Computed values

Within r²SCAN, intermetallic Y2RuPd [P4/mmm, #123] is found to have a minimum anti-site pair energy of 0.62 eV. the beryllium aluminum carbide BeAl2C2 [I-42d, #122] was studied in r²SCAN, where its E_form equals -0.24 eV atom⁻¹. Within r²SCAN, LiCuZnGeS4 [I-4] is found to have a bulk modulus B of 63 GPa. Within r²SCAN+rVV10, CrSiTeO8 [C2221, #20] is found to have a magnetization M of 0.00 Bohr magnetons per atom. Within r²SCAN, CsMg2(BF4)5 [P-1, #2] is found to have an area-weighted mean surface energy from the Wulff construction of 0.11 J m⁻², a largest {hkl} Wulff area fraction of 58 %, a flatness of the Wulff polyhedron of 2.73, an elongation of the equilibrium crystal shape of 1.03 and a formation energy at a particle size of 5 nm of -3.255 eV atom⁻¹. Within LDA, intermetallic La7Nb [Fm-3m, #225] is found to have a shear modulus G of 19 GPa and an elastic modulus of 49 GPa. the Sc5Se5S3 (001) surface [P21, #4] was studied in r²SCAN+rVV10, where its ionization potential equals 5.78 eV. Within r²SCAN+rVV10, BaLa5AlO2Te [P4/mmm, #123] is found to have a ρ_calc of 6.48 g/cc, a signed distance to the hull of all other phases (positive above) of 158 meV per atom, a cohesive energy (E_coh) of 5.17 eV atom⁻¹ and an electronic density of states at the Fermi level N(E_F) of 0.85 per eV per atom. BiVO2F6 [Amm2, #38] was studied in r²SCAN+rVV10, where its magnetization M equals 0.00 Bohr magnetons per atom. the strontium oxide SrO [P63/mmc, #194] was studied in a calculation of effective masses (r²SCAN on HSE06's structure, without spin-orbit coupling), where its splitting between the spin-up and spin-down conduction band minima equals 0.00 eV, its energy separation to the next conduction band at the CBM equals 2.67 eV, its smallest separation ΔE_min to the next band for near-edge hole states equals 0.72 eV, its hole effective mass in the lightest direction equals 0.42 mₑ, its m_h* along the heaviest direction equals 3.11 mₑ and its absolute VBM offset between spin channels equals 0.00 eV. Sc2ZrWReOs3 [Pmm2, #25] was studied in r²SCAN, where its atomic volume equals 16.3 A^3/atom. Mn8AlSi7N16 [P-4] was studied in r²SCAN, where its ρ_calc equals 4.34 g/cc, its signed distance to the hull of all other phases (positive above) equals 29 meV per atom, its cohesive energy (E_coh) equals 5.36 eV atom⁻¹ and its electronic density of states at the Fermi level N(E_F) equals 0.27 per eV per atom. Within r²SCAN, Os3As2S4 [P21/c] is found to have a ρ_calc of 9.63 g/cc, a signed distance to the hull of all other phases (positive above) of 60 meV per atom and a cohesive energy (E_coh) of 5.06 eV atom⁻¹. the VO(NO3)3 (021) surface [P21/c, #14] was studied in r²SCAN+rVV10, where its E_surf equals 0.15 J m⁻². the beryllium scandium nitride Be3ScN3 [P63/mmc, #194] was studied in r²SCAN, where its computed bandgap energy equals 1.69 eV. As measured, B2O3 (amorphous) has an optical gap of 7.2 eV. Within an optimally tuned hybrid, B2O3 [C2/c, #15] is found to have a computed bandgap energy of 9.72 eV. the intermetallic Ta2Co3Al (11-22) surface [P63/mmc, #194] was studied in r²SCAN, where its E_surf equals 2.64 J m⁻². Within r²SCAN, the (0001) surface of scandium indium boride ScInB [P-3m1, #164] is found to have an electron work function of 4.42 eV. Within HSE, the strontium calcium tantalum oxide Sr3CaTa2O9 [P21/c, #14] is found to have a computed lowest direct bandgap of 5.38 eV. AlPSeS3 [P-4, #81] was studied in HSE06+D3, where its E_form equals -0.60 eV atom⁻¹. Within r²SCAN, intermetallic Co7Pt3 [C2/m, #12] is found to have an atomic volume of 12.4 A^3/atom. Within r²SCAN, the (001) surface of thallium hafnium oxide Tl2HfO3 [Pnma, #62] is found to have an E_surf of 0.18 J m⁻². Within r²SCAN+U, the lead lanthanum copper oxide PbLa7Cu16O32 [P1, #1] (remark: the magnetic order is undecided) is found to have a magnetization M of 0.12 Bohr magnetons per atom. the tantalum indium carbide Ta3In2C2 [P-3m1, #164] (compare: mixture) was studied in LDA against the same mixture relaxed again, where its formation energy with respect to competing phases (LDA) equals 16 meV per atom.